[PBEsol] SnCSi₂₂ (space group Amm2): ΔH_mix relative to SnSi₁₁ (Pmm2) and CSi₁₁ (Pmm2) = 0.614 meV per atom